DFT results

formula, space group, case, theory, result
orthorhombic In₂MgGeN₄, Pmn2₁, -, HSE06, theoretical bandgap energy 2.20 eV
alpha-Mg2V2O7, P21/c, -, G0W0 from r2SCAN, theoretical minimum direct G0W0 band gap without excitonic effects 5.71 eV
triclinic CrAuO₄, P1̄, "temperature: 300, grain: 50, mass of: Au, mass: 52.0", "Boltzmann equation in r2SCAN+U, with Au's mass set to 52", "mean fractional linewidth ⟨Γ/ω⟩ at T = 300 K from the phonon BTE (r2SCAN+U, one element assigned a different mass) 1.51 %; off-diagonal fraction of the phonon thermal conductivity at 300 K in an r2SCAN+U BTE calculation with the mass of one atomic species changed 3.01 %; proportion of heat-carrying phonon scattering caused by 4-phonon interactions at 300 K (Peierls-Boltzmann equation, r2SCAN with a Hubbard U correction, one element assigned a different mass) 4.7 %; phonon mean free path at 50% cumulative lattice thermal conductivity at 300 K (BTE, r2SCAN+U, one element's mass changed) 48.3 nm"
hexagonal Rb₃Se₂S, P6̄2m, -, r2SCAN+rVV10, shear modulus μ 8 GPa; elastic modulus 21 GPa
cubic CrLi₄Cl₆F, F4̄3m, -, r2SCAN+U, net magnetization 0.00 μB/atom
hexagonal ordered Sr₀.₅Ca₀.₅P, P6̄2m, -, r2SCAN, mass per unit volume 3.00 g/cm3; formation energy with respect to competing phases -4 meV atom⁻¹; cohesive energy per atom 3.93 eV per atom
tungsten bronze barium sodium niobate, P4bm, -, r2SCAN, atomic volume 13.7 Å^3/atom
Sr2LaBiO6, P21/c, -, r2SCAN+rVV10, net magnetization 0.00 μB/atom
orthorhombic Rh₅Fe₃, Cmmm, -, r2SCAN, E_f -0.12 eV per atom
rhombohedral Bi₈Se₃, R3̄m, -, r2SCAN+rVV10, bulk modulus B0 37 GPa
cubic Al₃Y₄Li, Im3̄m, -, r2SCAN, bulk modulus B0 60 GPa
trigonal Bi₂Ba₂Te₅, P3̄m1, -, vdW-DF-cx, net magnetization 0.00 μB/atom
tetragonal Ti₂Pr₂O₅S₂, I4/mmm, -, "HSE06, on the structure from r2SCANh", ion-clamped dielectric constant from the HSE06 hybrid functional 5.64
MgB6, Pm-3m, "gap: own, wavelength: 365, period: 100, width: 30, height: 150", "r2SCAN, with independent particles", index of refraction of the film at 365 nm 4.01; k_film(365 nm) 0.66
YRh4Ge2, Pnma, (101) surface, r2SCAN, surface energy per unit area 1.74 J/m^2
(210) cubic ZnNi₄Zr surface, F4̄3m, spin-restricted, r2SCAN, surface energy per unit area 2.35 J/m^2